Crystal	Symmetry	System	Theory	Result
Ni₂CdIn intermetallic	Fm3̄m, no. 225	spin-orbit: if heavy	isotropic Eliashberg theory in r2SCAN	isotropic Eliashberg T_c (r2SCAN, SOC-corrected where applicable) 0.0 K
Y₃CO	C2/m, no. 12	spin-orbit: if heavy	isotropic Eliashberg theory in r2SCAN	isotropic Eliashberg T_c (r2SCAN, SOC-corrected where applicable) 0.0 K
Ta₃Nb₃Sn₂ intermetallic	R32, no. 155	spin-orbit: if heavy	Eliashberg theory (on r2SCAN's linear response, with PBEsol's spin-orbit correction)	isotropic Eliashberg T_c (r2SCAN, SOC-corrected where applicable) 21.6 K; superconducting transition temperature from anisotropic Eliashberg theory in r2SCAN, including any correction for spin-orbit coupling 21.8 K; total EPC strength 2.05; logarithmic average phonon frequency ω_log 11.5 meV; γ (r2SCAN, with SOC correction if any) 88.52 mJ/(mol K²); r2SCAN London penetration depth λ_L in the clean limit, including any SOC correction 102 nm
GeSiTe₃	P3̄1m, no. 162	spin-orbit: if heavy	Eliashberg theory (on r2SCAN's linear response, with PBEsol's spin-orbit correction)	isotropic Eliashberg T_c (r2SCAN, SOC-corrected where applicable) 2.0 K; superconducting transition temperature from anisotropic Eliashberg theory in r2SCAN, including any correction for spin-orbit coupling 2.2 K; EPC constant λ (r2SCAN, SOC-corrected where applicable) 0.64; logarithmic moment ω_log of the Eliashberg spectral function at the r2SCAN level, after any spin-orbit correction 9.3 meV; γ (r2SCAN, with SOC correction if any) 12.32 mJ/(mol K²); r2SCAN London penetration depth λ_L in the clean limit, including any SOC correction 109 nm
Sc₆O₅ (scandium oxide)	C2/m, no. 12	spin-orbit: if heavy	isotropic Eliashberg theory in r2SCAN	isotropic Eliashberg T_c (r2SCAN, SOC-corrected where applicable) 9.1 K
Li₂CuSi₂ (lithium copper silicide)	I4₁/amd, no. 141	spin-orbit: if heavy	isotropic Eliashberg theory in r2SCAN	isotropic Eliashberg T_c (r2SCAN, SOC-corrected where applicable) 0.0 K
ordered Na₀.₅Li₀.₅C₆	P6/mmm, no. 191	spin-orbit: if heavy	isotropic Eliashberg theory in r2SCAN	isotropic Eliashberg T_c (r2SCAN, SOC-corrected where applicable) 0.8 K
NiV₂Se₆ (nickel vanadium selenide)	C2/m, no. 12	spin-orbit: if heavy	isotropic Eliashberg theory in r2SCAN	isotropic Eliashberg T_c (r2SCAN, SOC-corrected where applicable) 0.6 K
NbMoSi (niobium molybdenum silicide)	Fmmm, no. 69	spin-orbit: if heavy	isotropic Eliashberg theory in r2SCAN	isotropic Eliashberg T_c (r2SCAN, SOC-corrected where applicable) 6.7 K
NbSi₂P₄	R3m, no. 160	spin-orbit: if heavy	isotropic Eliashberg theory in r2SCAN	isotropic Eliashberg T_c (r2SCAN, SOC-corrected where applicable) 11.7 K
K₃Sr₂P (potassium strontium phosphide)	R3̄m, no. 166	spin-orbit: if heavy	isotropic Eliashberg theory in r2SCAN	isotropic Eliashberg T_c (r2SCAN, SOC-corrected where applicable) 0.0 K
Ba₄LaO₅ (barium lanthanum oxide)	I4, no. 79	-	isotropic Eliashberg theory in r2SCAN	isotropic Eliashberg T_c (r2SCAN, SOC-corrected where applicable) 0.0 K
L12 VRh₃	-	spin-orbit: if heavy	isotropic Eliashberg theory in r2SCAN	isotropic Eliashberg T_c (r2SCAN, SOC-corrected where applicable) 0.0 K
Nb₂V₂C₃ (niobium vanadium carbide)	C2/m, no. 12	-	isotropic Eliashberg theory in r2SCAN	isotropic Eliashberg T_c (r2SCAN, SOC-corrected where applicable) 1.1 K
ScTiAl₆ intermetallic	Fm3̄m, no. 225	spin-orbit: if heavy	isotropic Eliashberg theory in r2SCAN	isotropic Eliashberg T_c (r2SCAN, SOC-corrected where applicable) 0.0 K
LiSi₃B₂	Cm, no. 8	spin-orbit: if heavy	isotropic Eliashberg theory in r2SCAN	isotropic Eliashberg T_c (r2SCAN, SOC-corrected where applicable) 9.6 K
TiNb₃V₇Mo intermetallic	Cm, no. 8	-	isotropic Eliashberg theory in r2SCAN	isotropic Eliashberg T_c (r2SCAN, SOC-corrected where applicable) 0.7 K
TaNbC₂ (tantalum niobium carbide)	R3̄m, no. 166	spin-orbit: if heavy	Eliashberg theory (on r2SCAN's linear response, with PBEsol's spin-orbit correction)	isotropic Eliashberg T_c (r2SCAN, SOC-corrected where applicable) 12.8 K; superconducting transition temperature from anisotropic Eliashberg theory in r2SCAN, including any correction for spin-orbit coupling 13.2 K; total EPC strength 0.93; logarithmic moment ω_log of the Eliashberg spectral function at the r2SCAN level, after any spin-orbit correction 22.9 meV; γ (r2SCAN, with SOC correction if any) 5.80 mJ/(mol K²); r2SCAN London penetration depth λ_L in the clean limit, including any SOC correction 38 nm
beryllium (Be)	R3̄m, no. 166	spin-orbit: if heavy	isotropic Eliashberg theory in r2SCAN	isotropic Eliashberg T_c (r2SCAN, SOC-corrected where applicable) 0.0 K
TiNbRu₂ intermetallic	Fm3̄m, no. 225	spin-orbit: if heavy	isotropic Eliashberg theory in r2SCAN	isotropic Eliashberg T_c (r2SCAN, SOC-corrected where applicable) 15.9 K
CaY2Sn	P4/mmm	spin-orbit: if heavy	Eliashberg theory (on r2SCAN's linear response, with PBEsol's spin-orbit correction)	isotropic Eliashberg T_c (r2SCAN, SOC-corrected where applicable) 0.6 K; superconducting transition temperature from anisotropic Eliashberg theory in r2SCAN, including any correction for spin-orbit coupling 0.7 K; EPC constant λ (r2SCAN, SOC-corrected where applicable) 0.47; logarithmic moment ω_log of the Eliashberg spectral function at the r2SCAN level, after any spin-orbit correction 10.8 meV; γ (r2SCAN, with SOC correction if any) 13.05 mJ/(mol K²); r2SCAN London penetration depth λ_L in the clean limit, including any SOC correction 64 nm
Ra₆Pt₂TlBi intermetallic	Amm2, no. 38	spin-orbit: if heavy	Eliashberg theory (on r2SCAN's linear response, with PBEsol's spin-orbit correction)	isotropic Eliashberg T_c (r2SCAN, SOC-corrected where applicable) 0.0 K; superconducting transition temperature from anisotropic Eliashberg theory in r2SCAN, including any correction for spin-orbit coupling 0.0 K; EPC constant λ (r2SCAN, SOC-corrected where applicable) 0.17; logarithmic moment ω_log of the Eliashberg spectral function at the r2SCAN level, after any spin-orbit correction 5.2 meV; γ (r2SCAN, with SOC correction if any) 8.70 mJ/(mol K²); λ⟨ω²⟩ 6 meV²
LuNi₂Cd intermetallic	Fm3̄m, no. 225	spin-orbit: if heavy	Eliashberg theory (on r2SCAN's linear response, with PBEsol's spin-orbit correction)	isotropic Eliashberg T_c (r2SCAN, SOC-corrected where applicable) 0.1 K; superconducting transition temperature from anisotropic Eliashberg theory in r2SCAN, including any correction for spin-orbit coupling 0.2 K; EPC constant λ (r2SCAN, SOC-corrected where applicable) 0.39; logarithmic moment ω_log of the Eliashberg spectral function at the r2SCAN level, after any spin-orbit correction 9.4 meV; γ (r2SCAN, with SOC correction if any) 8.47 mJ/(mol K²); r2SCAN London penetration depth λ_L in the clean limit, including any SOC correction 40 nm
PaGe (protactinium germanide)	Fm3̄m, no. 225	spin-orbit: if heavy	Eliashberg theory (on r2SCAN's linear response, with PBEsol's spin-orbit correction)	isotropic Eliashberg T_c (r2SCAN, SOC-corrected where applicable) 0.0 K; superconducting transition temperature from anisotropic Eliashberg theory in r2SCAN, including any correction for spin-orbit coupling 0.0 K; EPC constant λ (r2SCAN, SOC-corrected where applicable) 0.17; logarithmic moment ω_log of the Eliashberg spectral function at the r2SCAN level, after any spin-orbit correction 13.5 meV; γ (r2SCAN, with SOC correction if any) 8.39 mJ/(mol K²); λ_ep⟨(ħω)²⟩ in r²SCAN, including any correction for spin–orbit coupling 41 meV²